First-principles data

RPBE on r2SCAN geometries predicts that the recoil ejection of Cl from the surface of Si(111) with an on-top H monolayer (one per top Si) in which Cl replaces H at an areal density of 7.8 nm⁻² (kick along the outward normal to the Cl atom, which has 1 Cl-Si bond to the surface and is outermost, 1.15 nm² cell at 0 K) (remark: the same calculation in r2SCAN missed its lab check on differences between elements' cohesive energies) has a single-point removal energy of neutral Cl with no geometry optimization of 3.68 eV.
PBEsol on r2SCAN geometries predicts that the recoil ejection of O from the surface of rearranged form of amorphous SiO2 with F (kick along the outward normal to the O atom, which has 2 O-Si bonds to the surface and lies 0.80 Å below the highest atom, 1.45 nm² cell at 0 K) (remark: not checked against measurements; a learned potential made the glass) has a single-point removal energy of neutral O with no geometry optimization of 9.62 eV.
r2SCAN+rVV10 on r2SCAN geometries predicts that the recoil ejection of SiF3 from the surface of H-passivated Si0.5Ge0.5(100)-2×1 (one H on every dimer atom) after an uptake of 3.3 HF/nm² (kick along the outward normal to the group SiF3 as a whole, which has 1 Si-Ge bond to the surface and whose Si lies 1.40 Å below the highest atom, 1.22 nm² cell at 0 K) (remark: not checked against measurements) has an unrelaxed removal energy of neutral SiF3 (all atoms fixed) of 3.21 eV.